First-principles data

When Zr16Mo4C19 [R3m] (no spin) is calculated with r²SCAN, the cell volume per atom is 13 Å3/atom. When K4Ni3O6 [P1] is calculated with r²SCAN+U, the cell volume per atom is 16 Å3/atom.